formula & case & functional & remark & result \\
\hline
Ta,N-codoped polar orthorhombic ZrO2 (Pca2₁) with Ta on 3.12% of cation sites and N on 1.56% of anion sites & unstressed, one Zr31TaO63N special quasi-random structure, single-domain, long axis labelled 1, positive 3 along the polarization relative to the fluorite parent phase & r²SCAN+rVV10 & not checked against measurements & stiffness tensor element c11 376 GPa; stiffness tensor element c22 390 GPa; stiffness tensor element c33 380 GPa; stiffness tensor element c23 128 GPa; stiffness tensor element c13 110 GPa; stiffness tensor element c12 145 GPa \\
gaseous SiCl3(NHiPr) & - & PBE0-D3(BJ) & - & permanent electric dipole moment 2.78 D; energy of the highest occupied molecular orbital -7.57 eV; calculated ΔE_HOMO-LUMO 7.15 eV; zero-point vibrational correction 306.3 kJ/mol; standard-state entropy at 298 K 442 J/(mol K); harmonic wavenumber of the strongest infrared band 584 cm-1 \\
vacancy-compensated Mg-doped Pca2₁ Hf0.5Zr0.5O2, Mg on 3.12% of cation sites and vacancies on 1.56% of O sites & (111) film, +2% biaxial strain, Zr16Hf15MgO63 SQS cell, single domain, axis 1 = long axis, axis 3 ∥ P (fluorite reference) & r²SCAN & not checked against measurements & stiffness tensor element c44 75 GPa; stiffness tensor element c55 55 GPa; stiffness tensor element c66 97 GPa \\
bare Mo(110) slab & reaction C3H10NSi* + H2 → C3H11NSi + H* at a full inhibitor layer of hexamethyldisilazane (bound by SiMe3(NHSiMe3) → SiC3H10N* + SiC3H9*; 1.3 per nm²), A = 1.54 nm², P = 10 Pa & transition-state theory on r²SCAN+rVV10 & this method missed its lab check on layers' densities and losses; a barrierless path may exist; a higher saddle may lie on the way & log10 of the reverse rate constant in s⁻¹ at 250 °C 8.1; log10 of the reactive sticking coefficient at 250 °C -5.5 \\